Computed values

InHf2N (P63/mmc, no. 194) | r2SCAN | mean Bader atomic volume of hafnium: 14.7 Å^3 | mean Bader atomic volume of indium: 25.6 Å^3 | mean Bader atomic volume of nitrogen: 12.0 Å^3
YMn3B4O12 (R3, no. 146) | r²SCAN+U | magnetisation μ0M: 0.71 T
V4FeNiO12 (C2, no. 5) | r²SCAN+U | elastic constant C44: 23.7 GPa | elastic constant C55: 33.7 GPa | elastic constant C66: 30.4 GPa | elastic constant C15: -1.6 GPa | elastic constant C25: -6.9 GPa | elastic constant C35: -0.7 GPa
C10H10BCl3CuF4N2S2 (P-1, no. 2) | r²SCAN+rVV10 | N 2p electron count per atom (filled states): 3.3 | occupied N 2p band center relative to the valence band maximum: -6.99 eV | H 1s electron count per atom (filled states): 0.6 | occupied H 1s band center relative to the valence band maximum: -6.82 eV | Cu 3d electron count per atom (filled states): 9.4 | occupied Cu 3d band center relative to the valence band maximum: -1.96 eV
Pd3Ag2Al (Cmmm) | r2SCAN | DOS at EF: 0.23 per eV per atom
UGaF6 (Fm-3m, no. 225) | HSE06 | calculated Eg (direct): 3.52 eV
CuPbTlBr4 (P21/m, no. 11) | r²SCAN+rVV10 | average partial charge on thallium by Bader partitioning: 0.72 e | average partial charge on lead by Bader partitioning: 1.22 e | average partial charge on copper by Bader partitioning: 0.50 e | average partial charge on bromine by Bader partitioning: -0.61 e
InHf6Sb2 (P-62m, no. 189) | r2SCAN | real relative permittivity (n² − k²) at 633 nm: -0.16 | dielectric loss factor ε″ at 633 nm wavelength: 24
Mg5ScLa6 (Cmmm, no. 65) | r2SCAN | interband imaginary permittivity ε″ at 0.5 eV: 59 | interband imaginary permittivity ε″ at 0.75 eV: 39 | interband imaginary permittivity ε″ at 1 eV: 35 | interband imaginary permittivity ε″ at 1.25 eV: 35 | interband imaginary permittivity ε″ at 1.5 eV: 27 | interband imaginary permittivity ε″ at 2 eV: 18
MoTe4Br (P-1, no. 2) | r²SCAN+rVV10 | elastic constant C45: -2.3 GPa | elastic constant C46: 0.3 GPa | elastic constant C56: -0.3 GPa
Au2Pt2Mg7 (Imm2, no. 44) | r2SCAN | cell volume per atom: 18.2 Å³/atom
EuAuIn4 (Cmcm) | r2SCAN | average partial charge on europium by Bader partitioning: 1.27 e | average partial charge on gold by Bader partitioning: -1.23 e | average partial charge on indium by Bader partitioning: -0.01 e
sodium lutetium sulfide (R-3m, no. 166) | r2SCAN | first-order pressure coefficient of the electronic gap: -52.5 meV/GPa | calculated dE_g/d ln V: 2.69 eV | calculated derivative of the smallest direct gap with respect to ln V: 1.89 eV | bulk modulus −V(∂P/∂V): 51.2 GPa
C26H46Si2 (P-1, no. 2) | r²SCAN+rVV10 | shear modulus: 5.9 GPa | elastic modulus: 15.0 GPa | transverse contraction ratio: 0.27 | ρ: 1.11 g/cm³ | bulk modulus −V(∂P/∂V): 10.2 GPa | universal elastic anisotropy index: 1.4
Pd12V3Ti (P4/mmm, no. 123) | r2SCAN | orbital-resolved DOS at EF for Ti 3d (eV⁻¹ per Ti atom): 0.44 | orbital-resolved DOS at EF for V 3d (eV⁻¹ per V atom): 1.17 | orbital-resolved DOS at EF for Pd 4d (eV⁻¹ per Pd atom): 0.22
ZnMnSc2C (P4/mmm, no. 123) | r2SCAN (remark: With all its spins parallel, the crystal lies 288 meV per spin above this order in r2SCAN, which is far more than in the model. So its spins don't follow the model, and none of these values can be relied on) | mean Mn spin moment together with the spin it induces in its surroundings: 2.55 Bohr magnetons
Ga4Ru5Zr (P4/mmm, no. 123) | r2SCAN | worst-axis ρ0λ: 17.8 ×10⁻¹⁶ Ω m² | current spin polarization: 1 %
Cs2GaF5 (P4/mmm) | r2SCAN | cell volume per atom: 21.6 Å³/atom
Sr3B2N4 (P212121, no. 19) | r2SCAN | electron effective mass mn* (density of states): 0.47 mₑ | conduction band effective density of states Nc at room temperature: 8e+18 cm⁻³ | energy separation between the two lowest conduction bands: 0.37 eV | valence-band hole effective mass: 8.5 mₑ | hole density-of-states effective mass: 13 mₑ | hole effective density of states (Nv) at room temperature: 1.2e+21 cm⁻³
CrAsSe (Pca21, no. 29) | r2SCAN | electron effective mass mn* (density of states): 1.1 mₑ | conduction band effective density of states Nc at room temperature: 2.9e+19 cm⁻³ | gap to the next-higher conduction band in the same spin channel: 0.00 eV | energy separation to the opposite-spin conduction band minimum: 0.42 eV | valence-band hole effective mass: 0.52 mₑ | hole density-of-states effective mass: 2.3 mₑ
USr2N3 (Fddd, no. 70) | r²SCAN shifted to the HSE06 gap | calculated absorption onset energy minus bandgap: 0.05 eV | optical absorption edge at 10 μm⁻¹ (direct transitions only): 3.71 eV | α at 589 nm (direct transitions only): 0.00 per μm | ideal PCE at 0.5 μm absorber thickness (direct transitions only): 16.7 %
CsAlS3 (Cc) | r²SCAN+rVV10 | energy separation between the two highest valence bands: 0.12 eV
Sc4CoCu2Al (R-3m) | r2SCAN | shear modulus: 45.8 GPa | elastic modulus: 117 GPa | transverse contraction ratio: 0.28 | ρ: 4.73 g/cm³ | bulk modulus −V(∂P/∂V): 88.6 GPa | universal elastic anisotropy index: 0.57
AgGeTe2 (Pmn21) | r²SCAN+rVV10 | E_form: 0.02 eV/atom
AuPt2Sr2 (C2/c, no. 15) | r2SCAN | DOS at EF: 0.27 per eV per atom
SnLa4AsSe2 (P2/m, no. 10) | r²SCAN+rVV10 | occupied Sn 5p band center relative to the Fermi level: -1.26 eV | As 4s electron count per atom (filled states): 1.5 | occupied As 4s band center relative to the Fermi level: -10.41 eV | As 4p electron count per atom (filled states): 3.8 | occupied As 4p band center relative to the Fermi level: -2.43 eV | Se 4p electron count per atom (filled states): 4.5
Rb6HCl2F3 (C2/m) | HSE06 | calculated electronic band gap: 4.73 eV
B20 nickel monosilicide | r2SCAN | interband imaginary permittivity ε″ at 0.5 eV: 76 | interband imaginary permittivity ε″ at 0.75 eV: 42 | interband imaginary permittivity ε″ at 1 eV: 40 | interband imaginary permittivity ε″ at 1.25 eV: 39 | interband imaginary permittivity ε″ at 1.5 eV: 39 | interband imaginary permittivity ε″ at 2 eV: 21
Ba2RuOsO6 (R-3m) | HSE06 | calculated electronic band gap: 1.01 eV
La8P3NSe4 (R-3m, no. 166) | r²SCAN+rVV10 | worst-axis ρ0λ: 38.7 ×10⁻¹⁶ Ω m²
CrSnSe3 (P21/m) | r²SCAN+rVV10 | orbital-resolved DOS at EF for Cr 3d (eV⁻¹ per Cr atom): 0.12 | orbital-resolved DOS at EF for Sn 5s (eV⁻¹ per Sn atom): 0.17 | orbital-resolved DOS at EF for Sn 5p (eV⁻¹ per Sn atom): 0.071 | orbital-resolved DOS at EF for Se 4p (eV⁻¹ per Se atom): 0.15
AlZr4C2P (P-6m2, no. 187) | r2SCAN | ⟨ε2^inter⟩ (800–2500 nm): 17